Simulation summary

| Compound | System | Method | Remark | Result |
|---|---|---|---|---|
| Al(CH₃)I* → Al(CH₃)* + I* on Al/Cu-terminated η2-CuAl(001) (axes b < c < a) | - | r2SCAN+rVV10//rev-vdW-DF2 | the same calculation in rev-vdW-DF2 missed its lab check; the saddle has no imaginary mode on a rigid slab | transition-state energy relative to the adsorbed reactant 0.25 eV |
| the reaction Mo(C6H6)2* → Mo(C6H6)* + C6H6* on Si-terminated tetragonal MoSi2(112) precovered with 3.6 N(CH3)2 per nm² | 1.65 nm² cell | rev-vdW-DF2 | this method missed its lab check on clean surfaces' barriers; the barrier may be too high, as the path starts above the reactants' lowest state; only an estimate, as no saddle converged | transition-state energy relative to the adsorbed reactant 2.27 eV; transition-state energy referenced to the vapour-phase reactant 1.56 eV |
| the reaction Al(CH3)3* → Al(CH3)2* + CH3* on Rh(211) precovered with 5.6 Cl per nm² | 1.07 nm² cell | RPBE//rev-vdW-DF2 | a bond is so stretched that an adsorbate may be little more than its pieces; an adsorbed state may be short-lived; it may split as it lands; the saddle has no imaginary mode on a rigid slab; the layer rearranges into a higher form than its reference, and a lower one may exist; the reactant is unbound in this method, so this means little | transition-state energy relative to the adsorbed reactant 0.08 eV |
| reaction Ru(cod)(CO)3* → Ru(cod)(CO)2* + CO* on Ru(0001) precovered with 7.5 O per nm² | 1.59 nm² cell, cod: 1,5-cyclooctadiene | rev-vdW-DF2 | this method missed its lab check on clean surfaces' barriers; a ligand is bound by another atom than usual; the barrier may be far too high, as the path may not begin at the reactant's lowest pose | transition-state energy relative to the adsorbed reactant 0.44 eV |
| Ir(100) surface reaction cyclo[C(CO)CHCHCHCH](ad) → cyclo[CCHCHCHCH](ad) + CO(ad) | - | RPBE//rev-vdW-DF2 | - | transition-state energy relative to the adsorbed reactant 0.65 eV; transition-state energy referenced to the vapour-phase reactant -1.76 eV |
| step Al(CH₃)* → Al* + CH₃* on the Al-terminated NiAl(100) face | - | optB88-vdW//rev-vdW-DF2 | the same calculation in rev-vdW-DF2 missed its lab check; only an estimate, as no saddle converged | transition-state energy relative to the adsorbed reactant 0.81 eV |
| the reaction Si2Cl6* → 2 SiCl3* on Si-terminated NbSi2(10-12) precovered with 13.7 Si per nm² | 1.53 nm² cell | RPBE//rev-vdW-DF2 | the layer has a lower arrangement that the search missed; DFT didn't follow the whole path; the reactant is unbound in this method, so this means little | transition-state energy relative to the adsorbed reactant 0.95 eV |
| the reaction SiCl3F* → SiCl3* + F* on Si/Ti-terminated Ti5Si3(0001) | - | RPBE//rev-vdW-DF2 | the program warned about an electronic state; the barrier may be too low, as DFT didn't follow the whole path | transition-state energy relative to the adsorbed reactant 0.25 eV; transition-state energy referenced to the vapour-phase reactant -0.77 eV |
| O loss from CH₃C(O)₂CHC(CH₃)O* to give acac* + O* on Pt(111) | acac: acetylacetonate | rev-vdW-DF2 | this method missed its lab check | transition-state energy relative to the adsorbed reactant 0.69 eV |
| CH₃CH₂I(ad) → CH₂CH₂I(ad) + H(ad) on Cp/Mo(110) (Cp precoverage 2.3 × 10¹⁴ cm⁻²) | supercell area of 1.75 nm² | rev-vdW-DF2 | this method missed its lab check on clean surfaces' barriers; the saddle is mainly another motion than the bond's breaking; further bonds break past the saddle | transition-state energy relative to the adsorbed reactant 0.14 eV |
| reaction SiH₃CH₃* → CH₃* + SiH₃* on Si-terminated tetragonal WSi₂(112) precovered with 8.0 Cl per nm² | supercell area of 1.24 nm² | rev-vdW-DF2 | this method missed its lab check on clean surfaces' barriers; the surface itself rearranges; the layer rearranges into a lower form than its reference; the layer has a lower arrangement that the search missed; counts from the reactant's rearranged layer; the top may be too high, as its layer is in a higher form than the reactant's; may include a further rebuilding of the surface; only an estimate, as no saddle converged | transition-state energy relative to the adsorbed reactant 3.06 eV |
| dissociation of adsorbed CH₄ into CH₃* and H* on the Al/Rh-terminated (110) surface of RhAl at a CH₃ precoverage of 7.9 nm⁻² | supercell area of 1.01 nm² | RPBE//rev-vdW-DF2 | - | transition-state energy relative to the adsorbed reactant 2.67 eV; reverse Ea relative to isolated adsorbed products 0.26 eV; transition-state energy referenced to the vapour-phase reactant 2.72 eV; change in transition-state energy from the clean surface, with both energies relative to the gas 1.56 eV |
| reaction ZrCpCl* → Zr(Cp)* + Cl* on Al-terminated D023-ZrAl3(110) | - | optB88-vdW//rev-vdW-DF2 | the same calculation in rev-vdW-DF2 missed its lab check | transition-state energy relative to the adsorbed reactant 0.52 eV |
| decomposition of adsorbed SiH₂Cl₂ to adsorbed SiHCl₂ and adsorbed H on silicon-terminated C54 TiSi₂(111) with 15.4 preadsorbed fluorine atoms per square nanometer | supercell area of 1.36 nm² | RPBE//rev-vdW-DF2 | the surface itself rearranges; the layer rearranges into a lower form than its reference; the layer has a lower arrangement that the search missed; counts from the reactant's rearranged layer; may include a further rebuilding of the surface; the reactant is unbound in this method, so this means little | transition-state energy relative to the adsorbed reactant 2.18 eV |
| the reaction Mo(NH)(PF3)2* → Mo(NH)(PF3)* + PF3* on Mo/N-terminated β-Mo2N(001) | - | optB88-vdW//rev-vdW-DF2 | the same calculation in rev-vdW-DF2 missed its lab check; only an estimate, as no saddle converged | transition-state energy relative to the adsorbed reactant 0.48 eV |
| SiCl₄(ads) → SiCl₃(ads) + Cl(ads) on Si-terminated CoSi₂(111), iPr-amd-precovered at 1.3 nm⁻² | 1.49 nm² cell, iPr-amd: N,N'-diisopropylacetamidinate | rev-vdW-DF2 | this method missed its lab check on clean surfaces' barriers; the saddle is mainly another motion than the bond's breaking | transition-state energy relative to the adsorbed reactant 0.98 eV; transition-state energy referenced to the vapour-phase reactant 0.52 eV |